Computed values

Calculations on AcSb [Fm-3m] with the relaxation of a second structure type (r2SCAN+rVV10) yield a DFT bandgap difference (zinc blende minus original structure) of 1.53 eV and a volume difference of the zinc-blende polymorph relative to the original structure of 35.0 %.